First-principles data

RPBE + transition-state theory with r²SCAN vibrations gives Al3 Os2 (I4/mmm) (Os excess of 0.2 at.%) (remark: the same calculation in r2SCAN missed its lab check on diffusion in compounds; a lower path may exist; uses lower magnetic states in which it wasn't relaxed) a diffusion activation energy Q of Os in the c direction at 300 °C (net atomic transport, not tracer) of 3.76 eV, a log10 of the mass-transport (non-tracer) diffusion coefficient of Os along the c axis in cm²/s at 100 °C of -52.9, a log10 of the mass-transport (non-tracer) diffusion coefficient of Os along the c axis in cm²/s at 300 °C of -35.2 and a log10 of the mass-transport (non-tracer) diffusion coefficient of Os along the c axis in cm²/s at 400 °C of -30.2.